First-principles data

DFT (PBEsol) predicts that the (001) surface of PdPS (P213) (5.8 Å film) has a density of states within about 0.2 eV of the Fermi level of 0.395 states/eV per atom.
r2SCAN meta-GGA predicts that the (1 1 0) surface of YCaS2 (P4/mmm, #123) (slab thickness = 5.5 Å) has a density of states within about 0.2 eV of the Fermi level of 0.331 states/eV per atom.
HSE06 hybrid DFT gives the (0 0 1) surface of PtLu2 (Pnma, #62) (slab thickness = 12.7 Å) a density of states within about 0.2 eV of the Fermi level of 0.741 states/eV per atom.
r2SCAN meta-GGA predicts that the (110) surface of Co2CuAl2 (I4/mmm) (6.0 Å film) has a density of states within about 0.2 eV of the Fermi level of 0.540 states/eV per atom, a spin polarisation near the Fermi level of -55.33 % and a largest spin moment on one atom of 1.612 μB.
HSE06 hybrid DFT gives CoIn6Bi2 (P-62m) a density of states within about 0.2 eV of the Fermi level of 0.479 states/eV per atom.
r²SCAN+SOC gives the (100) surface of In2Te (Cmcm) (8.7 Å film) a density of states within about 0.2 eV of the Fermi level of 0.330 states/eV per atom.
DFT-LDA predicts that a (001) film of WAl (about 11 Å thick, with Ni for the outermost Al) (remark: doubtful) has a density of states within about 0.2 eV of the Fermi level of 0.747 states/eV per atom.
rev-vdW-DF2 predicts that a (100) film of Sn4CaSe6 (thickness t ≈ 9 Å (ordered-cell indices), S substitution at the outermost Se sites) has a density of states within about 0.2 eV of the Fermi level of 0.483 states/eV per atom.
r2SCAN meta-GGA gives the (1 1 0) surface of ordered Mg0.5Zn0.5Sc (P4mm, #99) (slab thickness = 8.9 Å) a density of states within about 0.2 eV of the Fermi level of 1.020 states/eV per atom.
HSE06 hybrid DFT gives a (110) film of Ni2PdFe2Mn (around 7 angstroms thick, outermost manganese swapped out for cobalt) a density of states within about 0.2 eV of the Fermi level of 0.270 states/eV per atom, a spin polarisation near the Fermi level of -20.26 % and a largest spin moment on one atom of 3.981 μB.
MGGAC predicts that the (10-10) surface of Al3RuNb2 (P63/mmc, #194) (slab thickness = 8.9 Å) has a density of states within about 0.2 eV of the Fermi level of 0.573 states/eV per atom.
r2SCAN meta-GGA predicts that the (0 1 0) surface of AlTi (Pmma, #51) (slab thickness = 9.7 Å) has a density of states within about 0.2 eV of the Fermi level of 1.062 states/eV per atom.
r²SCAN+rVV10 predicts that the (11-20) surface of CoCu2Al3 (P3m1) (6.8 Å film) has a density of states within about 0.2 eV of the Fermi level of 0.425 states/eV per atom and a largest spin moment on one atom of 1.658 μB.
DFT (PBEsol) gives Mo8W (I4/mmm, #139) a density of states within about 0.2 eV of the Fermi level of 0.607 states/eV per atom, a shear modulus (Hill average) of 130.9 GPa, a Young's modulus (Hill average) of 340.7 GPa, an elastic constant C11 of 504.9 GPa, an elastic constant C12 of 172.1 GPa and an elastic constant C13 of 178.0 GPa.
r²SCAN+rVV10 predicts that Sr6Pt2Au (P-31m) has a density of states within about 0.2 eV of the Fermi level of 0.472 states/eV per atom.
HSE06 hybrid DFT gives IrLa (P63/mmc, #194) a density of states within about 0.2 eV of the Fermi level of 0.304 states/eV per atom and a mean Fermi velocity of 5.355 10⁵ m/s.